First-principles data

WC run on orthorhombic SrCa₂Cr₃Ni₃P₆ in #22 (remark: doubtful: it includes the strain energy of another functional's geometry) finished: mixing energy relative to SrCrNiP₂ and CaCrNiP₂ in the I-4m2 structure = 10.52 meV per atom